DFT results

1. gas-phase dissociative electron attachment e⁻ + AlMe2(NiPr2) → AlMe2⁻ + NiPr2: PBE0-D3(BJ)//ωB97X-D3(BJ) (remark: not checked against measurements) Eth (thermochemical, 0 K) 2.99 eV
2. thermal ALD of NbSi2 on Si-terminated NbSi2(10-12) from NbH3Cp2, then SiHCl3, then H2, doses: 10 Pa for 2 s then 100 Pa for 10 s then 100 Pa for 10 s, with 5 s purges: a mean-field microkinetic model on RPBE//rev-vdW-DF2 (worse than guessing on published processes) (remark: this model missed its lab check; the model has no sink for the precursor's carbon, so any that stays limits growth; saturation is unsure, as dense layers rebuild the surface; no growth of NbSi2; that may be false, as this functional puts deposition too far uphill; not yet steady) net areal density of Nb atoms added per cycle at 300 °C 0.00 atoms/nm², net areal density of Si atoms added per cycle at 300 °C 0.0065 atoms/nm², net areal density of Nb atoms added per cycle at 400 °C 0.00 atoms/nm², net areal density of Si atoms added per cycle at 400 °C 0.00 atoms/nm²
3. wurtzite GaN alloyed with Zn and Nb at 16.7% and 8.33% of the cation sites, respectively, stress-free, one quasi-random Ga36Zn8Nb4N48 cell: HSE06 on r²SCAN+rVV10 geometries (remark: this method missed its lab check) theoretical band gap (counting any defect levels) 2.29 eV
4. amorphous InGaZnO₄ with a low mass density of 4.75 g cm⁻³, O atom (bonded to 4 Zn at 1.84 to 2.08 Å), defect-free, quenched sample 3: LAK on r²SCAN geometries (remark: such values missed their lab check; a learned potential made the glass) ¹⁷O quadrupolar coupling constant C_Q 2.24 MHz
5. Cr on Se's site in free-standing monolayer 2H-MoSe2: HSE06 hybrid DFT (remark: such values missed their lab check) (+1/0) defect level above the top of the valence band 0.39 eV, (+1/0) defect level below the bottom of the conduction band 1.59 eV, absolute (+1/0) transition level (vacuum level = 0) -5.33 eV, (0/−1) defect level above the top of the valence band 1.22 eV, (0/−1) defect level below the bottom of the conduction band 0.76 eV, absolute (0/-1) transition level (vacuum level = 0) -4.51 eV
6. cubic gallium arsenide, substitutional vanadium impurity at the gallium site, net spin 2 μB at charge 0 and 3 μB at charge -1: HSE06 + one-dimensional multiphonon theory (remark: from an extrapolated curve; such values missed their lab check badly, and real capture can be far faster) electron-capture cross section of the 0 charge state at 300 K, direct multiphonon process 1.5e-15 cm², electron-capture cross section of the 0 charge state at 150 K, direct multiphonon process 2.8e-15 cm², electron-capture cross section of the 0 charge state at 450 K, direct multiphonon process 1e-15 cm², electron trapping coefficient at 300 K via direct multiphonon emission, trap charge state 0 prior to capture 7e-08 cm³/s, Ea of the electron capture cross section around 300 K, defect initially in charge state 0 -0.02 eV
7. amorphous oxide of Ga and Zn in the atomic ratio 1:2, O atom (bonded to 1 Ga and 3 Zn; 3.49 Å from the defect) at interstitial H (charge -1; as a hydroxyl; nearest metals Zn at 2.3 Å, Zn at 2.4 Å, Ga at 2.6 Å, Ga at 2.6 Å and Ga at 2.9 Å): LAK on r²SCAN geometries (remark: such values missed their lab check; a learned potential made the glass; metals trap two of the electrons, and in HSE06 such forms are almost never as stable as charge +1; the sign means little, as η is near 1) ¹⁷O quadrupolar coupling constant C_Q -2.74 MHz
8. bare m-HfO₂(001) surface, ordered monolayer of the carboxylic acid C5H10O2 (R-COOH → RCOO* + H*, R = butyl, H* on a surface anion), 3.79 molecules per nm², 1 per cell: r²SCAN+rVV10 on rev-vdW-DF2 geometries (remark: this kind of calculation missed its lab check; such changes were mostly too negative; includes a rearrangement of the surface) vacuum level shift ΔE_vac on coating, excluding band bending -1.86 eV
9. Hf(OtBu)4 adsorbed on hydroxylated monoclinic ZrO2(-111), with 4.5 bridging OH per nm², coverage 0.56 per nm², intact: HSE06-D3//r²SCAN+rVV10 (remark: not checked against measurements; a bond of the surface opens) E_slab+ads − E_slab − E_ads,free -3.09 eV
10. hexagonal close-packed zinc: GGA-PBEsol (remark: not checked against measurements) λe-ph 0.410, λtr along the a axis 0.339, transport electron-phonon coupling strength λtr for current along c 0.585, Allen-Dynes logarithmic average phonon frequency 11.0 meV [experiment: electron–phonon coupling constant 0.38 (by McMillan's formula, from measured Tc with mu* = 0.13)]
11. low-cristobalite SiO₂ (101) facet terminated by single silanols at 4.9/nm², C atom (in C13H17HfO; bonded to H, 2 C and Hf; one of 8 alike) of the adsorbed product of the step O-H* + Hf(MeCp)2Me(OMe) → O-Hf(MeCp)2(OMe)* + CH4, coverage 0.61 per nm²: PBEsol ΔSCF on r²SCAN+rVV10 geometries (remark: not checked against measurements; the product may have lower forms) core-level C 1s binding-energy shift (relative to C bonded to H, 2 C and Hf in gaseous Hf(MeCp)2Me(OMe), 1.42, 1.42 and 2.50 Å from its heavy neighbours) 0.31 eV
12. the reaction CH3NH* → CH2NH* + H* on Ru/Si-terminated CsCl-type RuSi(110): harmonic transition-state theory on optB88-vdW//rev-vdW-DF2 (remark: the same calculation in rev-vdW-DF2 missed its lab check on barriers) log10 of the forward rate coefficient in s⁻¹ at 200 °C 2.5, log10 of the forward rate coefficient in s⁻¹ at 300 °C 4.3, log10 of the forward rate coefficient in s⁻¹ at 400 °C 5.5, log10 of the reverse rate coefficient in s⁻¹ per surface site at 300 °C, for unit coverages of the reacting species 7.8
13. cobalt (Co) in P6₃/mmc, cleavage through a sheet of Mo on Co sites in the (0001) plane, 4.78 Mo per nm² or 1 per 4 primitive cells of the plane, neutral cell, cut between atomic planes 1.98 Å apart: GGA-PBEsol energy per unit area to pull the two half-crystals rigidly apart by 0.25 Å 0.410 J/m2, energy per unit area to pull the two half-crystals rigidly apart by 0.45 Å 1.072 J/m2, energy per unit area to pull the two half-crystals rigidly apart by 0.55 Å 1.438 J/m2, energy per unit area to pull the two half-crystals rigidly apart by 0.65 Å 1.802 J/m2, energy per unit area to pull the two half-crystals rigidly apart by 0.9 Å 2.659 J/m2, energy per unit area to pull the two half-crystals rigidly apart by 1.4 Å 3.928 J/m2
14. reaction Zr(cyclo[CCHCHCHCH])* → Zr* + cyclo[CCHCHCHCH]* on Si-terminated ZrSi2(021) (axes c < a < b): harmonic transition-state theory on rev-vdW-DF2 (remark: this method missed its lab check on barriers) log10 of the forward rate coefficient in s⁻¹ at 200 °C -11.2, log10 of the forward rate coefficient in s⁻¹ at 300 °C -6.9, log10 of the forward rate coefficient in s⁻¹ at 400 °C -3.8, log10 of the reverse rate coefficient in s⁻¹ per surface site at 300 °C, for unit coverages of the reacting species 2.3
15. gas-phase dissociative electron attachment e⁻ + SiH2(PMe3) → SiH(PMe3)⁻ + H: r²SCAN-D4//ωB97X-D3(BJ) (remark: not checked against measurements) Eth (thermochemical, 0 K) 2.68 eV
16. otherwise H-covered Si(110), reaction SiCl3* + H* → SiCl2* + HCl(g) (elimination from an adsorbed fragment; the group's Cl leaves with the other site's H, and its Si atom bonds to that site) at two bonded surface atoms (Ge-SiCl3 and Ge-H), 1.25 nm² cell: r²SCAN+rVV10 (remark: its k-points omit Γ, so the gap may be too wide) theoretical HOMO–LUMO gap of the thin slab before reaction (including surface states) 2.05 eV, theoretical E_gap (thin slab, incl. surface states, after reaction, any gas product removed) 1.82 eV
17. CF₂ on AlN(0001) terminated by a 3:1 mix of NH₂ and NH₃ on the top Al atoms, coverage 1.00 per nm², intact: RPBE-D3//r²SCAN+rVV10 (remark: not checked against measurements; the slab has an unscreened polarization field; at best metastable, as a reacted form is lower in r2SCAN+rVV10) E_slab+ads − E_slab − E_ads,free -0.22 eV
18. Si (Fd-3m) with Sb on 0.463% of the Si sites (2.3×10²⁰ cm⁻³), periodic array of neutral dopants, at the undoped r2SCAN lattice, no spin-orbit coupling: r2SCAN meta-GGA (remark: not checked against measurements) number of free electrons per dopant atom 1
19. the aqueous cleavage of the Si-Si bond of Si(OH)3-SiH3 (a cluster model of silicon) by HF, 1 further explicit water, etchant at 1 mol/L, associative path: LC-ωPBE-D3(BJ)/SMD//B3LYP-D4 (remark: this method missed its lab check) Gibbs free energy barrier at 25 °C (largest rise from the reactants or any preceding minimum) 116.0 kJ mol⁻¹, log10 of the per-bond transition state theory rate in s⁻¹ at 25 °C in 1 M etchant -7.5
20. the reaction MoO2Cl2* + SiCl3* → MoO2Cl* + SiCl4* on Mo/Si-terminated tetragonal MoSi2(110): RPBE//rev-vdW-DF2 (remark: this method puts whole depositions too far uphill) ΔEr (each adsorbed species calculated separately) 0.43 eV
21. gas-phase dissociation AlHMeCl⁻ → AlHMe + Cl⁻: ωB97M-V//ωB97X-D3(BJ) (remark: not checked against measurements) ΔE of dissociation at 0 K 2.04 eV
22. Mo cluster with 6 atoms on Rh(111), lowest form found, unreacted with the surface: r²SCAN+rVV10 (remark: this method missed its lab check; the program warned about an electronic state; the slab's magnetism may be an artefact) energy gain per atom on clustering of isolated adatoms (positive if clustering is favorable) 0.45 eV, adatom detachment energy (one atom, final state an isolated adatom) 0.59 eV, E_form per atom (vs. bulk metal) 1.01 eV, E_bind per atom, free-atom reference (positive = stable) 4.98 eV, fragmentation energy into adsorbed clusters of 3 and 3 atoms 0.70 eV
23. amorphous In-Ga-Zn-O (In:Ga:Zn = 4:2:3), In atom (bonded to 6 O at 2.14 to 2.37 Å), defect-free, quenched sample 1: HSE06 on r²SCAN geometries (remark: such values missed their lab check, which had only other elements; a learned potential made the glass) ¹¹⁵In NQCC (C_Q) 184 MHz
24. CHCCHCHCCH* dissociation into CHCCHCHC* and CH* on W(110): rev-vdW-DF2 d(C–C) at the saddle point for the bond being cleaved 2.05 Å, rigid-slab imaginary frequency at the first-order saddle point, given as a positive number 359 cm⁻¹, q_Bader(ads) at the TS -2.77 e, zero-point energy correction to the forward activation energy -0.07 eV